Calculated properties

formula, system, theory, nearest-neighbour distance from the molecule's Al to surface Ru [Å], "Δz of the precursor's Al from the undisturbed layer's top heavy atom, positive above it [Å]"
clean Ru(0001) surface, "triisobutylaluminium adsorbed on a full inhibitor layer of aniline (bound by aniline → C6H6N* + ½ H2; 1.9 per nm²), less one molecule per cell,, 1.57 nm² surface unit cell", r2SCAN+rVV10, 2.60, 0.0